Simulation summary

r2SCAN+rVV10 predicts that the band of the Si-O stretch of OH bonded to Si (mixed with the motion of the slab's own bonds; the lower in wavenumber of 2 such; one mode per cell) at the reacting site before the step O-H* + O-SiMe2(NMe2)* → (O)2SiMe2* + HNMe2 (earlier: SiMe2(NMe2)2 binds at O-H and loses NMe2 as HNMe2) on amorphous SiO2 with 4.1 OH/nm² (1.5 nm² supercell) (remark: one small patch, and a learned potential made the glass) has a d_avg of the bonds involved in the stretching mode of 1.630 Å, a bond-projected interatomic force constant in Cartesian coordinates of 25.8 eV/Å² and a fraction of the band's vibrational character from the assigned motion of 71 %. HSE06 hybrid DFT predicts that Al on Ga's site next to Zn on Ga's site in InGaZnO4 in P2/m (Ga and Zn ordered in rows, charge 0, spin 1/2, about Cs symmetry, nucleus: O with 1 Al at 1.88 Å and 3 In at 2.23 to 2.27 Å, 2.6 Å from the atom with the most spin) has a ¹⁷O principal hyperfine coupling constant (smallest in magnitude) of 2.93 MHz, a principal component of A(¹⁷O) with the second-largest magnitude of 3.01 MHz, a principal component of A(¹⁷O) with the largest absolute value of -25.1 MHz and a core spin-polarisation contribution to A_iso(¹⁷O) of 7.88 MHz. CCSD(T)//ωB97X-D3(BJ) gives the removal of one oxygen atom from an isolated POCl molecule to leave PCl (remark: not checked against measurements) a bond dissociation energy (BDE) at 0 K of 6.49 eV. CCSD(T)//ωB97X-D3(BJ) predicts that the gas-phase dissociative electron attachment e⁻ + AlMeF2 → AlF2⁻ + CH3 (remark: not checked against measurements) has a thermochemical reaction threshold ΔE(0 K) of 1.63 eV.